PBEsol+DMFT run on CaFeO3 (1 0 0) in Pnma, 5.3 Å thin film finished: largest lasting moment of a d shell in the paramagnet = 3.746 μB, largest instantaneous moment of a d shell = 3.877 μB